Computed values

HSE gives Zr4HfCrN6 (space group C2/m) an E_form of -1.4 eV atom⁻¹. GGA-PBEsol gives V6NiP (space group P3) an E_form of -0.4 eV atom⁻¹. r²SCAN predicts that Cu2SiSe2Te (space group Imm2) has an E_form of -0.3 eV atom⁻¹. GGA-PBEsol gives AuGeSb (space group F-43m) an E_form of 0.0 eV atom⁻¹.